First-principles data

Crystal  Symmetry  System  Theory  Remark  Volume [Å³/atom]
SiGe  Ama2  +0.8% uniaxial strain along [100]  r2SCAN  -  21
Ge2Si  P3m1  -  LDA  -  22
MoWO6  Pmm2  +1.5% uniaxial strain along [100]  PET-OMat-S (machine-learned potential)  -  14
CuPtWTi  P4mm  -  EAM (force field)  doubtful: it relaxed to a cell whose proportions differ from the given one's by over 8%  15
SnSi3Ge4  P-4m2  -  MACE-MPA-0 (machine-learned potential)  -  23
Ga3PAs2  Cc  +1.5% biaxial strain in the (010) plane  r2SCAN  -  22
Ga2NP  R3m  -  MACE-MPA-0 (machine-learned potential)  -  16
Al4P3As  R3m  -1% uniaxial strain along [11-20]  PBEsol  -  21